Computed values

Within HSE06 on r2SCAN geometries, an O atom (bonded to 1 In and 2 Ga; to 2 Ga without the defect; 2.67 Å from the defect) at interstitial H (charge -1; as H on metal; nearest metals In at 1.7 Å, Ga at 2.3 Å, Ga at 2.7 Å, Ga at 2.9 Å and Ga at 3.0 Å) in In-Ga-O in the amorphous phase (In:Ga at. ratio 1:5) (remark: such values missed their lab check; a learned potential made the glass; usually not the lowest form at this charge; includes a lasting rearrangement of the glass) is found to have a quadrupole coupling C_Q of ¹⁷O of 5.43 MHz. An O atom (bonded to 4 In; 2.75 Å from the defect) at an O vacancy (charge +2; the missing O was bonded to 4 In; nearest metals In at 2.2 Å, In at 2.4 Å, In at 2.7 Å, In at 2.8 Å and In at 3.5 Å) in amorphous In-Ga-Zn-O (In:Ga:Zn = 10:1:1) was studied in LAK on r2SCAN geometries (remark: such values missed their lab check; a learned potential made the glass), where its quadrupole coupling C_Q of ¹⁷O equals -0.96 MHz. Within r2SCAN meta-GGA, an O atom (bonded to 3 In and 1 Zn; 3.40 Å from the defect) at an O vacancy with one H 3.8 Å away (charge -1; as H on metal; the missing O was bonded to 1 Ga and 2 Zn; the metals nearest to the vacant site are In at 1.6 Å, In at 1.8 Å, Zn at 1.9 Å, Zn at 3.5 Å and In at 3.6 Å) in amorphous In-Ga-Zn-O (In:Ga:Zn = 5:1:3) (remark: such values missed their lab check; a learned potential made the glass; it may ionize in a larger cell; metals trap two of the electrons, and in HSE06 such forms are almost never as stable as charge +1) is found to have a quadrupole coupling C_Q of ¹⁷O of 1.77 MHz and a field-gradient asymmetry η of 0.14. An O atom (neighbours Ga at 1.85 Å (which has 5 O), Ga at 1.89 Å (4 O), Ga at 1.90 Å (5 O); 2.39 Å from the defect) at an O vacancy (charge +2; the missing O was bonded to 4 Ga; nearest metals Ga at 2.0 Å, Ga at 2.1 Å, Ga at 2.5 Å, Ga at 2.7 Å and Ga at 3.1 Å) in Ga₂O₃ with an amorphous structure was studied in LAK on r2SCAN geometries (remark: such values missed their lab check; a learned potential made the glass), where its quadrupole coupling C_Q of ¹⁷O equals 5.33 MHz and its field-gradient asymmetry η equals 0.09. Within r2SCAN meta-GGA, an O atom (bonded to 1 In and 3 Zn; 3.68 Å from the defect) at interstitial H (charge -1; as a hydroxyl; nearest metals Zn at 2.2 Å, Zn at 2.4 Å, Zn at 2.5 Å, In at 2.7 Å and In at 2.7 Å) in In-Zn-O in the amorphous phase (In:Zn at. ratio 1:2) (remark: such values missed their lab check; a learned potential made the glass; metals trap two of the electrons, and in HSE06 such forms are almost never as stable as charge +1; includes a lasting rearrangement of the glass) is found to have a quadrupole coupling C_Q of ¹⁷O of -3.51 MHz and a field-gradient asymmetry η of 0.44. Within LAK on r2SCAN geometries, an O atom (bonded to 1 In and 3 Zn; to 1 In and 4 Zn without the defect; 2.90 Å from the defect) at interstitial H (charge -1; as H on metal; nearest metals Zn at 1.6 Å, Zn at 1.7 Å, Zn at 2.9 Å, Zn at 3.2 Å and Zn at 3.2 Å) in In-Zn-O in the amorphous phase (In:Zn at. ratio 1:5) (remark: such values missed their lab check; a learned potential made the glass; usually not the lowest form at this charge; includes a lasting rearrangement of the glass) is found to have a quadrupole coupling C_Q of ¹⁷O of 1.59 MHz. An O atom (bonded to 3 In and 1 Zn; 2.66 Å from the defect) at an O vacancy with one H 4.0 Å away (charge -1; as H on metal; the missing O was bonded to 2 In and 2 Zn; the metals nearest to the vacant site are Ga at 1.6 Å, In at 1.6 Å, Zn at 2.1 Å, Ga at 3.2 Å and Zn at 3.4 Å) in amorphous In-Ga-Zn-O (In:Ga:Zn = 3:1:1) was studied in r2SCAN meta-GGA (remark: such values missed their lab check; a learned potential made the glass; it may ionize in a larger cell; metals trap two of the electrons, and in HSE06 such forms are almost never as stable as charge +1), where its quadrupole coupling C_Q of ¹⁷O equals 3.17 MHz and its field-gradient asymmetry η equals 0.44. An O atom (bonded to 2 Ga and 1 Zn; 3.41 Å from the defect) at an O vacancy (charge +2; the missing O was bonded to 2 Ga and 1 Zn; nearest metals Zn at 1.7 Å, Ga at 2.2 Å, Ga at 2.6 Å, Ga at 3.1 Å and Zn at 3.1 Å) in Ga-Zn-O in the amorphous phase (Ga:Zn at. ratio 2:1) was studied in LAK on r2SCAN geometries (remark: such values missed their lab check; a learned potential made the glass; includes a lasting rearrangement of the glass), where its quadrupole coupling C_Q of ¹⁷O equals 4.95 MHz. Within r2SCAN meta-GGA, an O atom (bonded to 1 In, 2 Ga and 1 Zn; to 1 In, 1 Ga and 1 Zn without the defect; 3.36 Å from the defect) at an O vacancy with one H 3.1 Å away (charge -1; as H on metal; the missing O was bonded to 1 In, 2 Ga and 1 Zn; the metals nearest to the vacant site are Zn at 1.6 Å, In at 2.0 Å, Ga at 2.3 Å, In at 3.2 Å and Ga at 3.4 Å) in low-density amorphous InGaZnO₄ (5.24 g/cm³) (remark: such values missed their lab check; a learned potential made the glass; it may ionize in a larger cell; metals trap two of the electrons, and in HSE06 such forms are almost never as stable as charge +1) is found to have a quadrupole coupling C_Q of ¹⁷O of -2.41 MHz and a field-gradient asymmetry η of 0.47. An O atom (bonded to 4 In; 3.16 Å from the defect) at interstitial H (charge +1; as a hydroxyl; nearest metals Zn at 2.4 Å, In at 2.5 Å, Zn at 2.5 Å, In at 2.9 Å and Zn at 3.1 Å) in amorphous In-Zn oxide (In:Zn = 2:1) was studied in HSE06 on r2SCAN geometries (remark: such values missed their lab check; a learned potential made the glass), where its quadrupole coupling C_Q of ¹⁷O equals -1.82 MHz. Within HSE06 on r2SCAN geometries, an O atom (bonded to 2 Ga and 1 Zn; to 3 Ga and 1 Zn without the defect; 2.78 Å from the defect) at an O vacancy holding one H (charge -1; as H on metal; the missing O was bonded to 1 In and 3 Ga; nearest metals Ga at 1.8 Å, Ga at 2.0 Å, In at 2.5 Å, Ga at 2.5 Å and Ga at 3.1 Å) in amorphous In-Ga-Zn-O (In:Ga:Zn = 1:4:1) (remark: such values missed their lab check; a learned potential made the glass; metals trap two of the electrons, and in HSE06 such forms are almost never as stable as charge +1) is found to have a quadrupole coupling C_Q of ¹⁷O of 4.32 MHz. An O atom (bonded to 1 In and 2 Zn at 1.88 to 2.07 Å) in amorphous In-Ga-Zn-O (In:Ga:Zn = 4:1:1) (pristine, quenched model 7) was studied in r2SCAN meta-GGA (remark: such values missed their lab check; a learned potential made the glass), where its quadrupole coupling C_Q of ¹⁷O equals 5.30 MHz and its field-gradient asymmetry η equals 0.07. Within HSE06 on r2SCAN geometries, an O atom (neighbours Zn at 1.88 Å (which has 4 O), Ga at 1.92 Å (5 O), Zn at 1.95 Å (4 O); 2.62 Å from the defect) at interstitial H (charge -1; as H on metal; nearest metals Ga at 1.5 Å, Zn at 2.8 Å, Zn at 2.9 Å, Ga at 3.1 Å and Ga at 3.2 Å) in amorphous Ga-Zn oxide (Ga:Zn = 1:1) (remark: such values missed their lab check; a learned potential made the glass; usually not the lowest form at this charge) is found to have a quadrupole coupling C_Q of ¹⁷O of 4.18 MHz and a field-gradient asymmetry η of 0.09. Within LAK on r2SCAN geometries, an O atom (bonded to 2 In and 2 Ga; 3.08 Å from the defect) at an O vacancy (charge 0; the missing O was bonded to 1 In and 2 Ga; nearest metals In at 1.7 Å, Ga at 1.8 Å, Ga at 2.8 Å, Ga at 3.1 Å and In at 3.3 Å) in In-Ga-O in the amorphous phase (In:Ga at. ratio 1:2) (remark: such values missed their lab check; a learned potential made the glass; includes a lasting rearrangement of the glass) is found to have a quadrupole coupling C_Q of ¹⁷O of 4.97 MHz. An O atom (bonded to 3 In and 1 Ga; to 2 In and 1 Ga without the defect; 2.96 Å from the defect) at interstitial H (charge -1; as H on metal; nearest metals Ga at 1.8 Å, In at 1.9 Å, In at 3.0 Å, In at 3.6 Å and In at 3.7 Å) in In-Ga-O in the amorphous phase (In:Ga at. ratio 1:1) was studied in HSE06 on r2SCAN geometries (remark: such values missed their lab check; a learned potential made the glass; usually not the lowest form at this charge; includes a lasting rearrangement of the glass), where its quadrupole coupling C_Q of ¹⁷O equals 3.18 MHz. Within HSE06 on r2SCAN geometries, an O atom (bonded to 2 In and 1 Ga at 1.81 to 2.25 Å) in In-Ga-O in the amorphous phase (In:Ga at. ratio 2:1) (pristine, quenched model 6) (remark: such values missed their lab check; a learned potential made the glass) is found to have a quadrupole coupling C_Q of ¹⁷O of -5.93 MHz.